Simulation summary

According to r2SCAN+rVV10, the band of the in-plane vibration of H bonded to three Mo (mixed with the up-and-down vibration of H bonded to three Mo; 2 modes per cell) at the reacting site before the step Me* + H* → CH4 (earlier: CH4 dissociates at a bond to H) on adsorbate-free Mo(110) (cell area 1.1 nm²) (remark: such values missed their lab check in r2SCAN+rVV10) has an intensity-weighted band centre (harmonic) of 851 cm⁻¹ and a harmonic wavenumber after deuteration (H → D) of 603 cm⁻¹. According to rev-vdW-DF2, the band of the bend of OH bonded to Ta (one mode per cell) at the reacting site after the step Ta-O-H* + HfCl4 → Ta-O-HfCl3* + HCl (earlier: TaCl5 binds at O-H and loses Cl as HCl, then H2O replaces the grafted group's Cl with OH, releasing HCl (four times)) on α-cristobalite SiO₂(101) surface with 4.9 single silanol groups per nm² (cell area 1.6 nm²) (remark: such values missed their lab check in r2SCAN+rVV10; the product may have lower forms) has a harmonic vibrational frequency of 503 cm⁻¹. According to RPBE, the N–O complex (N_Ge–Oᵢ) in diamond-cubic germanium (Fd3̄m) (at the measured lattice, charge +1, Cs symmetry, local vibrational mode: the 3rd highest of 5, shared by the defect's O and N) has a vibrational wavenumber in the harmonic approximation using a cell with 64 sites and a single k point of 406 cm⁻¹. At the rev-vdW-DF2 level, the band of the rock of CH3 bonded to C (mixed with the motion of the slab's own bonds; skeletal bend at Mo bonded to three N and Si; the 5th highest in wavenumber of 5 such; one mode per cell) at the reacting site after the step Si-H* + Mo(NtBu)2(NMe2)2 → Si-Mo(NtBu)2(NMe2)* + HNMe2 on Si(100)-(2×1)-H phase with all dimers doubly occupied as H–Si–Si–H (cell area 1.2 nm²) (remark: the product may have lower forms; less sure, as it couples to atoms that were held) shows a harmonic vibrational frequency of 354 cm⁻¹. According to r2SCAN, the N–vacancy complex (NO–VY) in C-type yttria (charge +4, C1 symmetry, local vibrational mode: the 2nd highest of 6) (remark: its lab check passed, but had no case like this) has a harmonic frequency of 1356 cm⁻¹ and a harmonic LVM frequency (defect nitrogen as ¹⁵N instead of ¹⁴N) of 1324 cm⁻¹. According to HSE06, the C–P complex (CS–PS) in 2H-molybdenum disulphide (2H polytype, at the measured lattice, charge -1, C3v symmetry, local vibrational mode: the 2nd highest of 2) has a harmonic frequency of 557 cm⁻¹. At the r2SCAN+rVV10 level, the band of the skeletal bend at Mo bonded to Cl and four O (mixed with the skeletal bend at Hf bonded to seven O; one mode per cell) at the reacting site after the step O-H* + MoO2Cl2 → O-MoO2Cl* + HCl on hydroxylated (1̄11) surface of monoclinic HfO₂ with 2.3 terminal OH/nm² and 2.3 bridging OH/nm² (cell area 1.3 nm²) (remark: such values missed their lab check in r2SCAN+rVV10; the product may have lower forms; less sure, as it couples to atoms that were held) shows a harmonic vibrational frequency of 306 cm⁻¹ and a harmonic wavenumber after deuteration (H → D) of 305 cm⁻¹. At the r2SCAN level, the B–vacancy complex (BGa–VGa) in wurtzite gallium(III) nitride (charge -1, C1 symmetry, local vibrational mode: the 5th highest of 6 found about its light atoms, in a phonon gap) (remark: its lab check passed, but had no case like this) shows a harmonic frequency of 445 cm⁻¹ and a mode wavenumber in the harmonic approximation (defect B as B-10 rather than B-11) of 449 cm⁻¹. According to rev-vdW-DF2, the band of the skeletal bend at N bonded to two C and two Ru (mixed with the antisymmetric Ru-N stretch of N bonded to two C and two Ru; skeletal bend at Ru bonded to N and 9 Ru; the lower in wavenumber of 2 such; one mode per cell) at the reacting site after the step SiMe3* → SiMe2* + Me* (earlier: SiMe3(NMe2) dissociates at its bond to NMe2) on adsorbate-free Ru(0001) (cell area 1.0 nm²) (remark: such values missed their lab check in r2SCAN+rVV10; the product may have lower forms) has a harmonic vibrational frequency of 399 cm⁻¹. At the rev-vdW-DF2 level, the band of the bend of OH bonded to Ga and Si (the higher in wavenumber of 2 such; one mode per cell) at the reacting site after the step O-SiH2(NHtBu)* + H2O → O-SiH2(OH)* + tBuNH2 (earlier: SiH2(NHtBu)2 binds at O-H and loses NHtBu as tBuNH2) on a-InGaZnO₄ terminated by OH at an areal density of 6.9 nm⁻² (cell area 1.2 nm²) (remark: such values missed their lab check in r2SCAN+rVV10; one small patch, and a learned potential made the glass; the product may have lower forms) shows a harmonic vibrational frequency of 891 cm⁻¹. At the PBEsol at r2SCAN's lattice level, O on F's site next to interstitial F in CaF2 (Fm-3m) (charge -1, C3v symmetry, local vibrational mode: the 3rd highest of 3, mostly of atoms other than the defect's O and F) (remark: may lie within the host's longitudinal optical band) shows a harmonic frequency of 433 cm⁻¹. According to rev-vdW-DF2, the band of the rock of CH3 bonded to N (the 3rd highest in wavenumber of 3 such; 2 modes per cell) at the reacting site after the step N-H* + Mo(NtBu)2(NMe2)2 → N-Mo(NtBu)2(NMe2)* + HNMe2 on β-Si3N4(0001) with 6.0 NH2 and 6.0 NH per nm² (1.5 nm² cell) (remark: such values missed their lab check in r2SCAN+rVV10; the product may have lower forms) has an intensity-weighted band centre (harmonic) of 1042 cm⁻¹. At the RPBE at r2SCAN's lattice level, the C–Sn complex (CAs–SnGa) in ZB gallium(III) arsenide (charge 0, C3v symmetry, local vibrational mode: the highest of 2, 2-fold degenerate) shows a vibrational wavenumber in the harmonic approximation using a cell with 64 sites and a single k point of 567 cm⁻¹. At the r2SCAN+rVV10 level, a gain peak (mostly the Ge-H stretch of GeH bonded to Ge and two Si) in the infrared difference spectrum (after less before, reacting groups only, field normal to the surface, 20 cm-1 line width) of the step O-H* + MoO2Cl2 → O-MoO2Cl* + HCl on Si₀.₅Ge₀.₅(100) bearing OH at the Si end and H at the Ge end of each dimer, zigzagging along the dimer row (cell area 1.2 nm²) (remark: one random arrangement of the alloy; the product may have lower forms) shows a harmonic vibrational frequency of 2097 cm⁻¹. According to RPBE at r2SCAN's lattice, the P–Sn complex (PIn–SnIn) in zinc-blende indium(III) phosphide (F4̄3m) (charge +1, Cs symmetry, local vibrational mode: the 3rd highest of 11, mostly of atoms other than the defect's P, in a phonon gap) (remark: its lab check passed, but had no case like this) has a vibrational wavenumber in the harmonic approximation using a cell with 64 sites and a single k point of 283 cm⁻¹. At the RPBE level, Cl on Se's site next to a vacancy of Se in 2H-WSe2 (P63/mmc) (2H polytype, at the measured lattice, charge 0, C1 symmetry, local vibrational mode: the only one) (remark: may lie within the host's longitudinal optical band) shows a harmonic frequency of 311 cm⁻¹.